Computed values

Task: estimate the PBEsol result for the neutral Ge_Te defect (site 1 of 5) in Sn4Ge2SeTe5 (P3m1) (36-atom cell, from the pure elements) (remark: doubtful: it includes the strain energy of another functional's geometry).
Answer: formation energy E_f 1.68 eV

Q: What does PET-OMat-S (machine-learned potential) give for the neutral V_Ga defect in intermetallic Zr2Ga (I4/mcm) (24-atom cell, Zr-rich)?
A: The formation energy E_f is 1.04 eV.

Q: What does vdW-DF-cx give for the neutral V_Mo defect in 2H-molybdenum disulphide (P63/mmc) (24-atom cell, S-rich) (remark: doubtful: it includes the strain energy of another functional's geometry)?
A: The formation energy E_f is 3.49 eV.

Task: estimate the PBEsol result for the neutral V_Zr defect in a sheet of zirconium tantalum sulfide (ZrTaS4) (36-atom cell, from the pure elements).
Answer: formation energy E_f 5.43 eV

Q: What does MACE-MPA-0 (machine-learned potential) give for the neutral Mo_W defect in tungsten molybdenum silicide (W2MoSi6) (C222) (36-atom cell, from the pure elements)?
A: The formation energy E_f is -0.55 eV.

Q: What does PBE give for the neutral In_i defect in yttrium scandium indium nitride (Y2Sc3InN6) (Cm) (24-atom cell, from the pure elements) (remark: doubtful: it includes the strain energy of another functional's geometry)?
A: The formation energy E_f is 11.53 eV.

Task: estimate the PET-MAD-S 1.6 (machine-learned potential) result for the neutral V_Nb defect in rocksalt niobium monocarbide (Fm-3m) (32-atom cell, Nb-rich).
Answer: formation energy E_f 4.10 eV

Task: estimate the PBEsol result for the neutral V_Pd defect in face-centered cubic palladium (27-atom cell, from the pure elements).
Answer: formation energy E_f 1.51 eV
Experiment gives Pd (fcc, Fm-3m) a vacancy formation energy of 1.85 eV.

Task: estimate the MACE-MPA-0+D3(BJ) (machine-learned potential) result for the neutral V_Zn defect in wurtzite zinc(II) oxide (36-atom cell, Zn-rich).
Answer: formation energy E_f 4.49 eV

Q: What does LDA give for the neutral V_Si defect (next to 4 C) in Si5C3 (P1) (32-atom cell, C-rich) (remark: doubtful: it includes the strain energy of another functional's geometry)?
A: The formation energy E_f is 4.80 eV.

Task: estimate the LDA result for a neutral N vacancy in ZrN (P63/mmc) (36-atom cell, N-rich) (remark: doubtful: it includes the strain energy of another functional's geometry).
Answer: formation energy E_f 4.19 eV

Task: estimate the PBEsol result for a neutral Mo vacancy in Nb3MoN4 (Pmm2) (32-atom cell, from the pure elements).
Answer: formation energy E_f 1.35 eV

Q: What does PBE give for a neutral O interstitial in AlB2-type HfB2 (P6/mmm) (24-atom cell, B-rich)?
A: The formation energy E_f is 2.42 eV.

Q: What does revPBE+D3(BJ) give for the neutral Bi_Te defect (next to 2 Bi and 1 Sb) in a sheet of BiSbTe3 (20-atom cell, from the pure elements) (remark: doubtful: it includes the strain energy of another functional's geometry)?
A: The formation energy E_f is 1.09 eV.

Task: estimate the PET-OMAD-S (machine-learned potential) result for the neutral V_Hg defect in intermetallic LaHg2 (P6/mmm) (36-atom cell, Hg-rich).
Answer: formation energy E_f 1.00 eV

Q: What does PET-OMAD-S (machine-learned potential) give for the neutral H_i defect in Zr3HfCN3 (R3m) (32-atom cell, from the pure elements)?
A: The formation energy E_f is 1.07 eV.

Q: What does MACE-MPA-0 (machine-learned potential) give for the neutral V_S defect in 2H-tantalum(IV) sulfide (24-atom cell, Ta-rich) (remark: doubtful: it includes the strain energy of another functional's geometry)?
A: The formation energy E_f is 0.87 eV.

Q: What does PBEsol give for the neutral V_N defect in ZrHfCN (R3m) (28-atom cell, from the pure elements)?
A: The formation energy E_f is 3.29 eV.

Task: estimate the r2SCAN result for a neutral Hf-on-Ti antisite (site 2 of 3) in HfTi6N7 (P-1) (28-atom cell, from the pure elements) (remark: doubtful: it includes the strain energy of another functional's geometry).
Answer: formation energy E_f -0.02 eV

Q: What does PET-OMat-S (machine-learned potential) give for the neutral Li_i defect in indium gallium nitride (In2Ga3N5) (R3m) (30-atom cell, from the pure elements)?
A: The formation energy E_f is 0.08 eV.

Q: What does LDA give for a neutral Fe vacancy in InFeO3 (P63/mmc) (30-atom cell, from the pure elements)?
A: The formation energy E_f is 2.47 eV.

Task: estimate the PBE+D3 result for the neutral V_Ge defect (4-fold site) in Ge2SiN4 (Imma) (28-atom cell, from the pure elements) (remark: doubtful: it includes the strain energy of another functional's geometry).
Answer: formation energy E_f 7.50 eV

Q: What does PET-OMat-S (machine-learned potential) give for the neutral V_As defect (next to 1 Al and 3 Ga) in AlGaNAs (P3m1) (32-atom cell, from the pure elements)?
A: The formation energy E_f is 0.95 eV.

Q: What does r2SCAN give for the neutral V_Zr defect in zirconium tantalum carbide (ZrTa2C3) (P-3m1) (24-atom cell, from the pure elements)?
A: The formation energy E_f is 5.93 eV.